First-principles data

| compound | system | method | remark | segregation energy from the film's middle (negative if favorable) [eV per La] |
|---|---|---|---|---|
| isolated slab with 6 metal-atom layers built from bulk ferroelectric Pca21 Hf₀.₅Zr₀.₅O₂ in the (001) orientation | polar axis c, Hf and Zr in alternate planes, 1×2 cell, with 2 × (OH⁻ added on the positive face and H⁺ added on the negative face), doped with 1 La for Hf and 1 F for O per 53 Å² cell, dopants in the outermost cation layer at the polarization's negative face | r2SCAN on r2SCAN+rVV10 geometries | the same calculation in r2SCAN+rVV10 missed its lab check; includes a lasting rearrangement of the host with the dopants in the middle; includes a rearrangement of a face with the dopants in the middle | -1.916 |